Calculated properties

When diffusion of the interstitial O along the coincidence interface of C54 TiSi2(001) with N-terminated TiN(111) (matched at 7:19 surface cells, rotated by 4.2°, TiN strained by -3.1% and -3.6%, with a the shortest axis and c the longest) is calculated with DFT (PBEsol) (remark: the same calculation in r2SCAN missed its lab check; an idealized interface; some host atoms leave their sites in the lowest form), the energy change on moving the defect from bulk TiSi₂ to the boundary (negative if energetically favourable) is -2.44 eV.